First-principles data

r2SCAN+rVV10 run on α-cristobalite SiO2(101) with 4.9 single silanols per nm², Ru atom (in C7H9O3Ru; bonded to 3 C, and to 2 O of the surface) of the adsorbed product of the step O-Ru(EtCp)* + O3 → O-Ru(EtCpO3)* (earlier: Ru(EtCp)(dmpd) binds at O-H and loses dmpd as Hdmpd; dmpd = 2,4-dimethylpentadienyl), coverage 0.61 per nm² (remark: the product may have lower forms) finished: distance from Ru to its nearest bonded C neighbour = 2.07 angstrom, distance from Ru to its farthest bonded C neighbor = 2.14 angstrom, shortest adsorbate–surface Ru–O distance = 2.03 angstrom, d_max(Ru–O_surf) = 2.42 angstrom, z − z(top heavy atom of the adsorbate-free surface) = 1.0 angstrom